Computed values

Crystal	System	Theory	Remark	Thermodynamically stable charge state q at E$_{F}$ = E$_{v}$ of bixbyite In$_{2}$O$_{3}$ [e]	Most stable charge state for E$_{F}$ at the bixbyite In$_{2}$O$_{3}$ CBM [e]
O vacancy with one extra N atom near the interface between (001)-oriented bixbyite In$_{2}$O$_{3}$ and an amorphous Al$_{2}$O$_{3}$ overlayer	4.7 Å into the bixbyite In2O3 from interface 1	TASK	one site in one model; shallow levels aren't counted	3	-1